Mo7V5(100) surface [C2/m], thickness t = 19.4 Å; AM05; D(E) averaged from about 0.2 eV below to about 0.2 eV above E_F: 0.748 states/eV per atom
AuN2SbTi4 [P-6m2]; HISS; D(E) averaged from about 0.4 eV below to about 0.4 eV above E_F: 0.507 states/eV per atom
AgCu2Pt [I4/mmm]; EAM (force field) (remark: doubtful: it relaxed to a cell whose proportions differ from the given one's by over 8%); lowest Γ-point phonon frequency excluding acoustic modes (imaginary reported as negative): 109.2 cm⁻¹
AgMg4SrZn2 [R-3m], substitutional indium impurity at the silver site, sublattice concentration 1/4; r²SCAN; D(E) averaged from about 0.4 eV below to about 0.4 eV above E_F: 0.400 states/eV per atom